First-principles data

crystal, space group, functional, calculated minimum direct band gap with spin-orbit coupling [eV]
monoclinic CsRbSnTe2Se, "C2/m, no. 12", r²SCAN+rVV10, 1.16
hexagonal KZnSb, "P-6m2, no. 187", r²SCAN+rVV10, 0.87
KLiPbF4, P21/m, DFT-r2SCAN, 4.48
NaAg2SbCl6, R3, r²SCAN+rVV10, 3.09
orthorhombic Li3AuI4, "Pmn21, no. 31", r²SCAN+rVV10, 2.68
trigonal Ta3SBr6Cl, "P3m1, no. 156", r²SCAN+rVV10, 1.02
rhombohedral Tl2Ba(SeO3)2, "R-3m, no. 166", r²SCAN+rVV10, 3.82
monoclinic CsLiBaI4, "P21/m, no. 11", r²SCAN+rVV10, 3.78
orthorhombic NaH2SI, "Pmma, no. 51", r²SCAN+rVV10, 4.19
triclinic C18H11ClN3O4Re, "P-1, no. 2", r²SCAN+rVV10, 2.19
monoclinic Na2TlInO4, "P2/m, no. 10", DFT-r2SCAN, 1.57
tetragonal PtCOCl2, "P42/m, no. 84", r²SCAN+rVV10, 1.77